Calculated properties

When HoOBr (space group Pmmn) is calculated with r²SCAN+rVV10, the volume is 23.2 Å^3/atom. We ran r²SCAN+rVV10 on SrYO2 (space group Pca21, No. 29) and found that its volume is 20.8 Å^3/atom.